Simulation summary

Task: estimate the SOGGA11 result for Al8 Mo3 in C2/m (remark: doubtful: the average over energy may be far from the value at the Fermi level itself, and can even change the other way).
Answer: DOS within ~0.4 eV of E_F 0.186 states/eV per atom

Q: What does HSE06 give for a neutral N-on-C antisite (next to 6 Mo) in CrMo3C2N2 in P3m1 (32-atom cell)?
A: The DOS within ~0.4 eV of E_F is 0.303 states/eV per atom.

Task: estimate the HSE06 result for H_i (q = 0) in As1 Fr3 in P6_3/mmc (periodic cell with 24 atoms) (remark: doubtful).
Answer: DOS within ~0.4 eV of E_F 0.843 states/eV per atom

Q: What does MS1 give for Ir1 Mo6 Nb8 Ru1 in Fmmm?
A: The DOS within ~0.4 eV of E_F is 0.576 states/eV per atom.

Task: estimate the PBEsol result for Sc substituting for Ti (site 2 of 2) in Ti2WMoC3 in P1 (1 in 8).
Answer: DOS within ~0.4 eV of E_F 0.372 states/eV per atom

Task: estimate the HSE06 result for Ga_i (q = 0) in Ga5 Sc1 Zn1 in P4/mmm (periodic cell with 28 atoms).
Answer: DOS within ~0.4 eV of E_F 0.296 states/eV per atom

Q: What does r2SCAN give for Mn_Mg (q = 0) (next to 12 Mg) in Ga1 Mg14 Mn1 in P-6m2 (periodic cell with 48 atoms)?
A: The DOS within ~0.4 eV of E_F is 0.403 states/eV per atom, the electron spin polarization in an energy window around E_F is -21.76 %, the total magnetization of the cell is 16.16 μB and the maximum site-projected spin moment is 4.392 μB.

Task: estimate the r2SCAN+SOC result for Cu3Au-type TiPt3.
Answer: DOS within ~0.4 eV of E_F 0.639 states/eV per atom